Within G0W0@ωB97X-D3(BJ)//ωB97X-D3(BJ), gaseous Sc(MeCp)3 (name: tris(methylcyclopentadienyl)scandium) (remark: not checked against measurements) is found to have a binding energy of occupied level 19 (counted from the highest, with levels of like energy grouped) of 22.1 eV, a binding energy of occupied level 20 (counted from the highest, with levels of like energy grouped) of 23.6 eV, a binding energy of occupied level 21 (counted from the highest, with levels of like energy grouped) of 26.5 eV and a binding energy of occupied level 22 (counted from the highest, with levels of like energy grouped) of 37.7 eV.
Within HSE06 on r²SCAN geometries, an O atom (bonded to 1 Ga and 3 Zn at 1.86 to 2.11 Å) in In-Ga-Zn oxide (amorphous, 5:1:6 metal atomic ratio) (melt-quench model no. 7, without defects) (remark: such values missed their lab check; a learned potential made the glass) is found to have a quadrupole coupling C_Q of ¹⁷O of -2.63 MHz.
The magnesium–hydrogen complex (Mg_C–Hᵢ) in cubic diamond (carbon) (charge 0, spin 1/2, about Cs symmetry, nucleus: C with 4 C at 1.52 to 1.55 Å, 2.27 Å from the atom with the most spin, mean of 4 alike) was studied in HSE06 hybrid DFT, where its principal ¹³C hyperfine value (smallest in size) equals 17.6 MHz, its principal ¹³C hyperfine value (middle in size) equals 17.7 MHz, its principal ¹³C hyperfine value (largest in size) equals 29.5 MHz and its core-polarization part of the isotropic ¹³C hyperfine coupling equals -3.68 MHz.
polar orthorhombic Hf₀.₅Zr₀.₅O₂ (space group 29) with a cation-site Ce fraction of 12.5% (uniform cation-plane-crossing switching path through Pbcm (oxygen crosses), (111) film, ε_biax = 0%, one quasirandom Hf₁₄Zr₁₄Ce₄O₆₄ cell) was studied in r2SCAN meta-GGA (remark: not checked against measurements), where its switching barrier equals 160.0 meV per formula unit, its energy of the reversed state relative to the start, with the dopants left in place equals 0.1 meV per formula unit and its spontaneous polarization (half the charge switched along c) equals 72.1 μC/cm².
Ti(CH3CH(CH3)O)4 adsorbed on Si/Ti-terminated C54-TiSi2(131) (axes a < b < c) was studied in rev-vdW-DF2 (remark: this method missed its lab check), where its adsorption energy (negative if bound) equals -3.74 eV and its formation energy (against Ti(s), CH4(g), H2O(g) and H2(g)) equals 0.50 eV.
The silicon–zinc complex (Si_Ga–Zn_Ga) in monoclinic gallium oxide (most stable geometry for each charge state) was studied in HSE06 hybrid DFT (remark: not checked against measurements), where its transition level above valence band (+1/0) equals 0.74 eV, its pressure coefficient of the transition level's height above the valence band (+1/0) equals -11 meV/GPa and its pressure coefficient of the transition level's depth below the conduction band (+1/0) equals 57 meV/GPa.
Within B3LYP-D4/C-PCM, the fourth transition state in the aqueous cleavage of the Si-Si bond of Si(SiH3)F2-SiH3 (a cluster model of silicon) by HF2⁻ (4 further explicit waters, etchant at 1 mol/L, associative path; at this point: 2 H transfers) is found to have a Si-Si distance (bond to the leaving group) of 4.652 Å and a magnitude of the imaginary frequency of 650 cm-1.
A Ga atom (bonded to 4 O; 2.78 Å from the defect) at interstitial H (charge +1; as a hydroxyl; nearest metals In at 2.5 Å, In at 2.6 Å, In at 2.7 Å, Ga at 2.8 Å and Ga at 2.8 Å) in a-InGaO (In:Ga = 1:1) was studied in r2SCAN meta-GGA (remark: not checked against measurements; a learned potential made the glass; includes a lasting rearrangement of the glass; without the cell's charged background, about 0.2 eV higher per unit of positive charge; with the core hole its sign may differ), where its initial-state Ga 1s binding-energy shift (relative to its element's mean in the defect-free film) equals -0.12 eV and its initial-state Ga 1s binding-energy shift (relative to the same atom without the defect) equals -0.04 eV.
Within ωB97M-V/SMD//B3LYP-D4, the third transition state in the aqueous cleavage of the Si-N bond of Si(NHSiH3)(NH2)2-NHSiH3 (a cluster model of silicon nitride) by F⁻ with NH4⁺ (3 further explicit waters, etchant at 1 mol/L, its parts already together, associative path; at this point: Si-N breaks) is found to have a Si-N Wiberg bond order (bond to the leaving group) of 0.19, an intrinsic atomic orbital charge on the central Si of 1.81 e and an intrinsic atomic orbital charge on the leaving N of -0.99 e.
Within r2SCAN meta-GGA, a near-interface Si DB (back bonds to 2 Si + 1 Ge) in nitrided SiO₂/strained Si₀.₇₅Ge₀.₂₅(110) (lattice-matched to Si) (0.6 Å into the Si0.75Ge0.25 from interface 1, total charge 0, reaction: Si• + H2 → Si-H + H) (remark: one path at one site in one model; the same calculation in HSE06 missed its lab check) is found to have a reaction energy from separated reactants to separated products of 1.23 eV.
Within RPBE//r²SCAN+rVV10, the removal of one surface atom as Ru(g) on ruthenium (101̄0) surface, bare before adsorption, with 1.1 × 10¹⁴ F atoms/cm² adsorbed (0.92 nm² surface cell) (remark: not checked against measurements; an upper bound; its electronic state is in doubt; r2SCAN+rVV10's magnetism here may be an artefact) is found to have a removal energy (at the easiest site found, with any ligands taken from the surface) of 6.78 eV.
The germanium–vacancy complex (Ge_Al–V_Al) in aluminum nitride (charge +1, spin 3/2, about Cs symmetry, nucleus: Al with 4 N at 1.87 to 1.89 Å, 1.88 Å from the atom with the most spin, mean of 2 alike) was studied in r²SCAN on HSE06 geometries, where its net spin on the atom (in its Voronoi cell) equals -0.002 electrons.
An O atom (bonded to 3 In and 1 Zn; 2.55 Å from the defect) at an O vacancy with one H 2.8 Å away (charge -1; as H on metal; the missing O was bonded to 4 In; the metals nearest to the vacant site are In at 1.7 Å, In at 2.0 Å, In at 2.2 Å, In at 2.4 Å and Ga at 3.4 Å) in In-Ga-Zn oxide (amorphous, 3:2:1 metal atomic ratio) was studied in HSE06 on r²SCAN geometries (remark: such values missed their lab check; a learned potential made the glass; it may ionize in a larger cell; metals trap two of the electrons, and in HSE06 such forms are almost never as stable as charge +1), where its quadrupole coupling C_Q of ¹⁷O equals 3.68 MHz.
Within binary-encounter-Bethe (BEB) theory on G0W0 levels//ωB97X-D3(BJ), gaseous PhCF3 (name: trifluoromethylbenzene) (remark: not checked against measurements) is found to have an electron-impact ionization rate coefficient (Maxwellian electrons, kT = 2 eV) of 3.2e-16 m³/s, an electron-impact ionization rate coefficient (Maxwellian electrons, kT = 3 eV) of 2.7e-15 m³/s, an electron-impact ionization rate coefficient (Maxwellian electrons, kT = 5 eV) of 1.8e-14 m³/s and an electron-impact ionization rate coefficient (Maxwellian electrons, kT = 10 eV) of 1e-13 m³/s.
Within HSE06 hybrid DFT, the hafnium–silicon complex (Hf_Al–Si_Al) in alpha-alumina [R3̄c] (charge +1, spin 1/2, about C3 symmetry, nucleus: Al with 6 O at 1.81 to 2.01 Å, 3.8 Å from the atom with the most spin, mean of 3 alike) (remark: this charge is never the stable one) is found to have a net spin on the atom (in its Voronoi cell) of 0.003 electrons, a net s spin on the atom (in its PAW sphere) of 0.001 electrons, a net p spin on the atom (in its PAW sphere) of 0.001 electrons and a net d spin on the atom (in its PAW sphere) of 0.001 electrons.
A zinc dopant on a silicon site (Zn_Si) in beta-silicon nitride (neutral defect with 2 unpaired electrons, concentration 1 × 10²⁰ cm⁻³, directionally averaged) was studied in PBEsol (partly with r²SCAN force constants) + T-matrix and Boltzmann transport (remark: the same calculation in r2SCAN missed its lab check; leaves out scattering by the defect's spin or reorientation; may not be converged in the phonon mesh; this method makes the pure crystal's conductivity far too high; a defect's relative effect may be much too large; the force constants are rough; sensitive to a small gap between the defect's levels), where its reduction of the lattice thermal conductivity at 300 K equals 67 %.